## alpha-quartz SiO<sub>2</sub>(10-10) carrying 7.6 vicinal silanols per square nanometre, band of the O-H stretch of hydrogen-bonded OH bonded to Si (the lower in wavenumber of 2 such; one mode per cell) at the reacting site after the step O-H* + HfCl4 → O-HfCl3* + HCl, 1.3 nm² cell
GGA-PBEsol results
remark: such values missed their lab check in r2SCAN+rVV10; the product may have lower forms
harmonic normal-mode frequency: 3148 cm-1